{"compound": "ScNbCN", "space_group": "P3̄m1", "system": "periodic 4/4 multilayer", "method": "r2SCAN meta-GGA", "average volume per atom [Å³/atom]": 11}